{"formula": "gas-phase ion-pair formation e⁻ + Nb(NtBu)F2 → NbF2⁻ + NtBu⁺ (rearranged) + e⁻", "xc": "PBE0-D3(BJ)//ωB97X-D3(BJ)", "remark": "not checked against measurements", "thermochemical onset at 0 K [eV]": 10.13}
{"formula": "reaction Ir(EtCp)(cod)* → Ir(cyclo[C(CHCH3)CHCHCHCH])(cod)* + H* on Ir(111) precovered with 7.4 O per nm²", "case": "1.61 nm² cell, cod: 1,5-cyclooctadiene", "xc": "RPBE//rev-vdW-DF2", "transition-state energy referenced to the vapor-phase reactant [eV]": 1.67}
{"formula": "amorphous-phase MgAl2O4", "case": "reaction Al-O + H2O → Al-OH + H-O of one molecule with one Al-O bond, one representative bond, d(Al–O) = 1.78 Å, forming ∠Al–O–Al = 112° and 117°, attacked Al bound to 4 O, leaving O to 3 Al", "xc": "PBE0-D3(BJ) on r²SCAN+rVV10 geometries", "remark": "not checked against measurements; a learned potential made the glass; other bonds change too; the search is unsure in glasses with a metal", "relative energy ΔE of the reactant complex (free gas + empty glass = 0) [eV]": 0.11}
{"formula": "initially bare Cu(111), after adding 9.1 Cl per nm²", "case": "one impact of a neutral 25 eV Ar atom, incident along the normal, aimed at a point 0.1 Å from the middle of the widest gap between the top atoms, on a line that passes 0.09 Å from Cu 0.5 Å below the top and 1.39 Å from Cu 2.5 Å below the top, slab at 0 K, depths below the host's highest atom, negative above it", "xc": "r²SCAN molecular dynamics", "remark": "one trajectory, not a mean", "kinetic energy (KE) of the bombarding particle after 46.6 fs [eV]": 2.75, "kinetic energy (KE) of the bombarding particle after 62.5 fs [eV]": 3.10, "kinetic energy (KE) of the bombarding particle after 79.1 fs [eV]": 3.31, "kinetic energy (KE) of the bombarding particle after 95.2 fs [eV]": 3.43, "kinetic energy (KE) of the bombarding particle after 111.1 fs [eV]": 3.45}
{"formula": "a-InGaZnO4 with an OH site density of 6.9 sites/nm²", "case": "reaction O-H* + Ru(tmm)(CO)3 → O-Ru(CO)3(tmm·H)* (Ru(tmm)(CO)3 = tricarbonyl(trimethylenemethane)ruthenium) at a full inhibitor layer of (dimethylamino)trimethylsilane (bound by SiMe3(NMe2) + H* → SiC3H9* + C2H7N; 3.4 per nm²), less one molecule per cell,, 1.16 nm² of surface per supercell", "xc": "r²SCAN+rVV10", "remark": "not checked against measurements; from a constrained structure, not a true saddle; one patch of a glass that a learned potential made; the slab has a lower form; the true top may be higher", "E_TS − E(separated reactants) [eV]": 1.25, "transition-state energy relative to the adsorbed state [eV]": 1.86, "transition-state energy difference between the inhibited and uninhibited surfaces (inhibited − uninhibited, each at its best site) [eV]": 0.96}
{"formula": "amorphous In-Ga-Zn oxide (In:Ga:Zn = 1:4:1)", "case": "In atom (neighbours O at 2.03, 2.08, 2.11, 2.13 and 2.16 Å; nearest metal Ga at 2.85 Å; 4.74 Å from the defect) at an O vacancy holding one H (charge 0; as H on metal; the missing O was bonded to 1 In, 1 Ga and 1 Zn; nearest metals Ga at 1.7 Å, In at 1.8 Å, Zn at 2.1 Å, Ga at 3.5 Å and Zn at 3.6 Å)", "xc": "HSE06 on r²SCAN geometries", "remark": "a learned potential made the glass; it may ionize in a larger cell; this form is never the stable one in HSE06", "s contribution to the local spin moment in the PAW sphere [electrons]": 0.003, "p-orbital spin population in the atom's PAW sphere [electrons]": 0.002, "n_d↑ − n_d↓ in the atom's PAW sphere [electrons]": 0.001}
{"formula": "ferroelectric lithium metatantalate", "sg": "R3c", "case": "interstitial Ru atom", "xc": "r²SCAN with HSE06 band edges", "remark": "a lower state may be missing", "zero-phonon transition energy for hole capture by the q = +2 defect [eV]": 2.74, "E_rel (h⁺ capture at q = +2) [eV]": 0.90, "mean phonon energy E_ph for capture of a hole by the +2 charge state [meV]": 63, "lower bound on the Huang–Rhys factor S for hole capture in charge state +2": 14.3, "ΔE_b (classical, nonradiative hole capture, q = +2) [eV]": 0.93, "emission bandwidth at 300 K for hole capture by a center of charge +2 [eV]": 0.61}
{"formula": "gas-phase dissociative electron attachment e⁻ + TiCl(OEt) → TiCl⁻ + OEt", "xc": "B2GP-PLYP-D3(BJ)//ωB97X-D3(BJ)", "remark": "not checked against measurements; a structure keeps a stray imaginary mode", "thermochemical onset at 0 K [eV]": 3.82}
{"formula": "wurtzite Zn0.67Mg0.33O with Hf on 2.08% of the cation sites and compensating vacancies on 2.08% of the cation sites", "case": "stress-free, one quasi-random Zn30Mg16HfO48 cell, single domain", "xc": "PBEsol", "remark": "not checked against measurements", "piezoelectric constant e33 [C m⁻²]": 1.73, "piezoelectric constant e31 [C m⁻²]": -0.57, "piezoelectric constant e15 [C m⁻²]": -0.40, "effective e31 of a clamped film [C m⁻²]": -1.77}
{"formula": "P21/c HfO2 co-doped with 6.25% Gd on the cation sublattice and 3.12% F on the anion sublattice", "case": "unstressed, disorder represented by a single Hf30Gd2O62F2 quasirandom cell", "xc": "LDA", "remark": "not checked against measurements", "mean optical dielectric constant": 4.88}
{"formula": "O impurity at the bcc-Mo Σ13(510)[001] STGB", "case": "1 solute atom per 0.76 nm²", "xc": "PBEsol", "remark": "the same calculation in r2SCAN missed its lab check", "lowest segregation energy, referenced to an interstitial site in bulk Mo (negative values favour segregation) [eV]": -2.52}
{"formula": "In-Ga-O in the amorphous phase (In:Ga at. ratio 1:2)", "case": "O atom (neighbours Ga at 1.88 Å (which has 4 O), Ga at 1.89 Å (4 O), In at 2.27 Å (5 O); 2.92 Å from the defect) at an O vacancy holding one H (charge +1; as H on metal; the missing O was bonded to 2 In and 1 Ga; nearest metals Ga at 1.9 Å, In at 2.2 Å, In at 2.4 Å, Ga at 3.0 Å and Ga at 3.4 Å)", "xc": "r2SCAN", "remark": "such values missed their lab check; a learned potential made the glass", "¹⁷O quadrupole coupling constant (C_Q) [MHz]": 6.72, "EFG asymmetry parameter η": 0.26}
{"formula": "4H-carborundum", "case": "B–vacancy complex (B_Si–V_C), 4H polytype, +1 charge state, C site with 4 Si neighbors at 1.88–1.90 Å and Si site with 4 C neighbors at 1.89–1.90 Å", "xc": "r2SCAN", "remark": "such values missed their lab check", "mean initial-state C 1s binding energy shift of 3 atoms at 2.1 Å from the defect centre, relative to the pristine crystal [eV]": 0.51, "mean initial-state C 1s binding energy shift of 6 atoms at 3.3 Å from the defect centre, relative to the pristine crystal [eV]": 0.66}
{"formula": "the reaction RhH* → Rh* + H* on Rh(111)", "xc": "r²SCAN+rVV10//rev-vdW-DF2", "remark": "the same calculation in rev-vdW-DF2 missed its lab check; the slab's lower magnetic state isn't used", "activation energy from the adsorbed reactant [eV]": 0.26}
{"formula": "single Mn atom on freestanding 1H-TaS2 monolayer with an S divacancy formed by removing the top and bottom S atoms of one column", "case": "landing site, 46 atoms in the sheet supercell", "xc": "rev-vdW-DF2", "work function on the adatom side of the sheet [eV]": 5.63}
{"formula": "reaction Ru(chd)(CO)* → Ru(CO)* + chd* on Ru(10-15)", "case": "chd: 1,3-cyclohexadiene", "xc": "RPBE//rev-vdW-DF2", "activation energy from the adsorbed reactant [eV]": 0.55}